According to r²SCAN, CoRh6Pd [Fm-3m] has a calculated band gap of 0.00 eV.

According to rev-vdW-DF2, Bi2S3 [P-3c1] has a net magnetic moment of 0.00 μB per atom.

At the r2SCAN+D4 level, Ac7O8Te2 [I4/mmm] shows a volume of 25.0 Å³ per atom.

At the r²SCAN level, ThPd5Cd2 [I4/mmm] shows a volume of 17.8 Å³ per atom.